DFT results

silicon (Si), ($\mathrm{Pd_{Si}}$–$\mathrm{H_{i}}$) defect complex, defect charge -1, near-Cs geometry, strictly C1
functional: RPBE at r²SCAN's lattice
remark: the structure may be metastable in r2SCAN; the ground state's spin is unsure
H–Pd bond length at the defect (64-site supercell, single k-point): 1.632 Å